InGaZnO₄ in a low-density amorphous state at 4.75 g/cm³, O atom (bonded to 2 In and 1 Ga; 3.48 Å from the defect) at an O vacancy holding one H (charge +1; as H on metal; the missing O was bonded to 2 In and 1 Ga; nearest metals Ga at 1.8 Å, In at 2.3 Å, In at 2.7 Å, Zn at 3.2 Å and In at 3.5 Å)
functional: LAK on r2SCAN geometries
remark: such values missed their lab check; a learned potential made the glass
¹⁷O quadrupolar coupling constant C_Q: 4.45 MHz